{"formula": "VNb₂CN₂", "sg": "I4/mmm, tetragonal", "case": "neutral Nb_V, pure-element reservoirs, 30-atom supercell", "xc": "WC", "remark": "doubtful: it includes the strain energy of another functional's geometry", "formation energy [eV]": -0.35}
{"formula": "GaB₄P₅", "sg": "Cm, monoclinic", "case": "neutral Ga_P (site 1 of 5), pure-element reservoirs, 30-atom supercell", "xc": "DFT (PBEsol)", "formation energy [eV]": 2.35}
{"formula": "WSiC₂", "sg": "P3m1, trigonal", "case": "neutral C_W (site 2 of 2), biaxially strained by -0.5% in the (0001) plane (ordered-cell indices), supercell of 32 atoms, chemical potentials of the pure elements", "xc": "DFT (PBEsol)", "formation energy [eV]": 1.98}
{"formula": "In₂Ni", "sg": "Fm-3m, cubic", "case": "neutral V_In, supercell size: 24 atoms, chemical potential limit: Ni-rich", "xc": "DFT (PBEsol)", "formation energy [eV]": 1.83}
{"formula": "Sc2AlN3", "sg": "P-3m1", "case": "neutral Sc-on-Al antisite, 24-atom cell, from the pure elements", "xc": "PET-OMat-S (machine-learned potential)", "formation energy [eV]": -1.21}
{"formula": "YCuZnP2", "sg": "P3m1", "case": "neutral Cu vacancy, 30-atom cell, from the pure elements", "xc": "MACE-MPA-0 (machine-learned potential)", "formation energy [eV]": 0.52}
{"formula": "WNbTaC₃", "sg": "I4mm, tetragonal", "case": "neutral W_Ta, pure-element reservoirs, 30-atom supercell", "xc": "DFT-LDA", "formation energy [eV]": 1.65}
{"formula": "W3MoS2Se6", "sg": "P3m1", "case": "neutral S-on-Se antisite (site 3 of 6), 36-atom cell, from the pure elements", "xc": "DFT-LDA", "remark": "doubtful: it includes the strain energy of another functional's geometry", "formation energy [eV]": -0.63}
{"formula": "TiSnPb₂O₆", "sg": "P4mm, tetragonal", "case": "neutral Sn_Pb (12-fold site), pure-element reservoirs, 30-atom supercell", "xc": "DFT (PBEsol)", "formation energy [eV]": 0.25}
{"formula": "rhombohedral graphite (C)", "sg": "R-3m, rhombohedral", "case": "neutral Liᵢ, 32-atom supercell at -0.75% equibiaxial strain parallel to (0001), pure elements as reservoirs", "xc": "r2SCAN+rVV10", "remark": "doubtful: it includes the strain energy of another functional's geometry", "formation energy [eV]": 0.07}
{"formula": "ScIn2AlO6", "sg": "Cm", "case": "neutral Al-on-In antisite (6-fold site), 30-atom cell, from the pure elements", "xc": "SevenNet-l3i5+D3(BJ) (machine-learned potential)", "formation energy [eV]": -3.05}
{"formula": "Ga₈CoY₂", "sg": "P4/mmm, tetragonal", "case": "neutral V_Ga (site 3 of 3), pure-element reservoirs, 33-atom supercell", "xc": "DFT (PBE)", "formation energy [eV]": 1.07}
{"formula": "ordered Ge₀.₂₅Si₀.₇₅", "sg": "P3m1, trigonal", "case": "neutral Geᵢ, supercell size: 36 atoms, chemical potential limit: Ge-rich", "xc": "DFT (PBEsol)", "remark": "doubtful: it includes the strain energy of another functional's geometry", "formation energy [eV]": 2.96}
{"formula": "ordered Sn₀.₂Si₀.₈C", "sg": "R3m, rhombohedral", "case": "neutral C_Si (site 4 of 4), pure-element reservoirs, 30-atom supercell", "xc": "DFT-LDA", "remark": "doubtful: it includes the strain energy of another functional's geometry", "formation energy [eV]": 4.43}
{"formula": "ordered NbS₁.₅Se₀.₅", "sg": "P3m1, trigonal", "case": "neutral V_Se (site 2 of 2), pure-element reservoirs, 36-atom supercell", "xc": "r2SCAN+D3(BJ)", "formation energy [eV]": 2.14}
{"formula": "Ga₂Ca", "sg": "P6₃/mmc, hexagonal", "case": "neutral V_Ga, supercell size: 24 atoms, chemical potential limit: Ga-rich", "xc": "PBE+D3(BJ)", "remark": "doubtful: it includes the strain energy of another functional's geometry", "formation energy [eV]": 1.89}
{"formula": "Pb7S6Se", "sg": "C2/m", "case": "neutral S interstitial, 28-atom cell, from the pure elements", "xc": "DFT (PBEsol)", "remark": "doubtful: it includes the strain energy of another functional's geometry", "formation energy [eV]": 0.84}
{"formula": "coesite (SiO₂)", "sg": "C2/c, monoclinic", "case": "neutral V_O (site 5 of 5), supercell size: 24 atoms, chemical potential limit: O-rich", "xc": "DFT (PBEsol)", "formation energy [eV]": 5.47}
{"formula": "ordered In₀.₆Ga₀.₄As", "sg": "Cm, monoclinic", "case": "neutral V_In (site 2 of 3), pure-element reservoirs, 30-atom supercell", "xc": "r2SCAN meta-GGA", "formation energy [eV]": 3.44}
{"formula": "EuBaSi₄", "sg": "P-3m1, trigonal", "case": "neutral Hᵢ, pure-element reservoirs, 24-atom supercell", "xc": "SevenNet-l3i5 (machine-learned potential)", "formation energy [eV]": -0.12}
{"formula": "Ga₂InScO₆", "sg": "R3, rhombohedral", "case": "neutral In_Sc, pure-element reservoirs, 40-atom supercell", "xc": "SevenNet-l3i5 (machine-learned potential)", "formation energy [eV]": 4.89}
{"formula": "naquite (FeSi)", "case": "neutral Si_Fe, supercell size: 32 atoms, chemical potential limit: Si-rich", "xc": "r2SCAN+rVV10", "remark": "doubtful: it includes the strain energy of another functional's geometry", "formation energy [eV]": 1.07}
{"formula": "Ge₂Sb₂Te₅", "sg": "Cm, monoclinic", "case": "neutral Sb_Ge (site 1 of 2), pure-element reservoirs, 36-atom supercell", "xc": "DFT (PBE)", "formation energy [eV]": 0.04}
{"formula": "ordered Ge₁.₅Si₁.₅N₄", "sg": "P-6, hexagonal", "case": "neutral Si_Ge, pure-element reservoirs, 42-atom supercell", "xc": "DFT (PBE)", "remark": "doubtful: it includes the strain energy of another functional's geometry", "formation energy [eV]": -2.83}
{"formula": "Bi₁₃O₂₀", "sg": "I23, cubic", "case": "neutral V_Bi (4-fold site), supercell size: 33 atoms, chemical potential limit: Bi-rich", "xc": "SevenNet-l3i5 (machine-learned potential)", "formation energy [eV]": 5.02}
{"formula": "ordered MgTe₀.₂₅Se₀.₇₅", "sg": "R3m, rhombohedral", "case": "neutral V_Se (site 1 of 3), biaxially strained by -3% in the (0001) plane (ordered-cell indices), supercell of 32 atoms, chemical potentials of the pure elements", "xc": "AM05", "formation energy [eV]": 3.92}
{"formula": "SnGaPt₆", "sg": "P4/mmm, tetragonal", "case": "neutral V_Pt (next to 8 Pt and 4 Sn), pure-element reservoirs, 32-atom supercell", "xc": "DFT (PBEsol)", "remark": "doubtful: it includes the strain energy of another functional's geometry", "formation energy [eV]": 0.98}
{"formula": "Sn₃Eu", "sg": "P4/mmm, tetragonal", "case": "neutral Euᵢ, supercell size: 32 atoms, chemical potential limit: Eu-rich", "xc": "DFT (PBEsol)", "formation energy [eV]": 0.98}
{"formula": "zinc blende AlAs", "case": "neutral As_Al, supercell size: 32 atoms, chemical potential limit: As-rich", "xc": "DFT (PBE)", "formation energy [eV]": 1.23}
{"formula": "VCrS₄", "sg": "P-6m2, hexagonal", "case": "neutral Vac_S (next to 3 V), pure-element reservoirs, 24-atom supercell", "xc": "DFT-LDA", "formation energy [eV]": 2.31}
{"formula": "LaB₁₂Pb", "sg": "P4/mmm, tetragonal", "case": "neutral V_B (site 2 of 3), pure-element reservoirs, 28-atom supercell", "xc": "MACE-MPA-0 (machine-learned potential)", "formation energy [eV]": 2.59}
{"formula": "Ga₃Mg", "sg": "P6₃/mmc, hexagonal", "case": "neutral Hᵢ, supercell size: 24 atoms, chemical potential limit: Mg-rich", "xc": "SCAN", "remark": "doubtful: it includes the strain energy of another functional's geometry", "formation energy [eV]": 0.70}